Calculated properties

crystal & system & functional & remark & initial-state contribution to the O 1s binding energy shift from the average over O atoms in the defect-free film [eV] & O 1s BE shift (initial state only, same atom, defective minus pristine) [eV] \\
\hline
amorphous InGaZnO4 of low density (5.24 g/cm³) & O atom (bonded to 2 Ga and 1 Zn; 2.44 Å from the defect) at an O vacancy holding one H (charge -1; as H on metal; the missing O was bonded to 2 In and 2 Zn; nearest metals In at 1.7 Å, Zn at 1.8 Å, In at 2.1 Å, Zn at 2.3 Å and Ga at 3.4 Å) & r²SCAN & not checked against measurements; a learned potential made the glass; it may ionize in a larger cell; metals trap two of the electrons, and in HSE06 such forms are almost never as stable as charge +1; without the cell's charged background, about 0.2 eV higher per unit of positive charge; with the core hole its sign may differ & -0.05 & -0.08 \\
a-InZnO (In:Zn = 1:1) & O atom (bonded to 3 In and 1 Zn; 3.30 Å from the defect) at interstitial H (charge +1; as a hydroxyl; nearest metals In at 2.5 Å, In at 2.7 Å, In at 2.7 Å, Zn at 2.8 Å and Zn at 2.9 Å) & r²SCAN & not checked against measurements; a learned potential made the glass; includes a lasting rearrangement of the glass; without the cell's charged background, about 0.2 eV higher per unit of positive charge; with the core hole its sign may differ & 0.48 & -0.11 \\
amorphous indium gallium zinc oxide with an atomic ratio of In:Ga:Zn = 2:1:1 & O atom (bonded to 2 In and 2 Zn; 3.90 Å from the defect) at an O vacancy holding two H (charge 0; as two H on metals; the missing O was bonded to 1 In, 1 Ga and 1 Zn; nearest metals Zn at 1.5 Å, Ga at 2.0 Å, In at 2.2 Å, Ga at 2.8 Å and Zn at 3.7 Å) & r²SCAN & not checked against measurements; a learned potential made the glass; with the core hole its sign may differ & 0.01 & -0.01 \\
amorphous indium gallium zinc oxide with an atomic ratio of In:Ga:Zn = 2:2:1 & O atom (bonded to 3 In and 1 Zn; 3.79 Å from the defect) at interstitial H (charge -1; as a hydroxyl; nearest metals In at 2.6 Å, Ga at 2.7 Å, In at 2.8 Å, In at 2.9 Å and In at 2.9 Å) & r²SCAN & not checked against measurements; a learned potential made the glass; the structure isn't a minimum in HSE06; metals trap two of the electrons, and in HSE06 such forms are almost never as stable as charge +1; includes a lasting rearrangement of the glass; without the cell's charged background, about 0.2 eV higher per unit of positive charge; with the core hole its sign may differ & 0.09 & 0.03 \\
a-GaZnO (Ga:Zn = 1:5) & O atom (neighbours Ga at 1.88 Å (which has 4 O), Zn at 1.96 Å (4 O), Zn at 2.09 Å (4 O), Zn at 2.18 Å (4 O); 2.66 Å from the defect) at an O vacancy (charge +2; the missing O was bonded to 1 Ga and 2 Zn; nearest metals Zn at 2.3 Å, Zn at 2.6 Å, Zn at 2.7 Å, Zn at 2.7 Å and Ga at 3.1 Å) & r²SCAN & not checked against measurements; a learned potential made the glass; includes a lasting rearrangement of the glass; without the cell's charged background, about 0.2 eV higher per unit of positive charge; with the core hole its sign may differ & 0.35 & 0.72 \\
amorphous indium gallium zinc oxide with an atomic ratio of In:Ga:Zn = 10:1:1 & O atom (bonded to 3 In and 1 Ga; 3.03 Å from the defect) at interstitial H (charge -1; as H on metal; nearest metals In at 1.9 Å, In at 2.2 Å, In at 2.6 Å, In at 3.2 Å and In at 3.3 Å) & r²SCAN & not checked against measurements; a learned potential made the glass; usually not the lowest form at this charge; without the cell's charged background, about 0.2 eV higher per unit of positive charge; with the core hole its sign may differ & 0.11 & -0.07 \\
a-InZnO (In:Zn = 2:1) & O atom (bonded to 2 In and 2 Zn; 3.99 Å from the defect) at an O vacancy (charge +2; the missing O was bonded to 3 In and 1 Zn; nearest metals Zn at 1.9 Å, In at 2.3 Å, In at 2.6 Å, In at 2.7 Å and In at 3.2 Å) & r²SCAN & not checked against measurements; a learned potential made the glass; without the cell's charged background, about 0.2 eV higher per unit of positive charge; with the core hole its sign may differ & -0.06 & 0.22 \\
amorphous indium gallium zinc oxide with an atomic ratio of In:Ga:Zn = 2:1:2 & O atom (bonded to 3 Zn; 3.30 Å from the defect) at an O vacancy holding one H (charge -1; as H on metal; the missing O was bonded to 2 In and 2 Zn; nearest metals In at 2.2 Å, In at 2.2 Å, Zn at 2.5 Å, Zn at 2.9 Å and Zn at 3.0 Å) & r²SCAN & not checked against measurements; a learned potential made the glass; it may ionize in a larger cell; metals trap two of the electrons, and in HSE06 such forms are almost never as stable as charge +1; includes a lasting rearrangement of the glass; without the cell's charged background, about 0.2 eV higher per unit of positive charge; with the core hole its sign may differ & -0.18 & -0.28 \\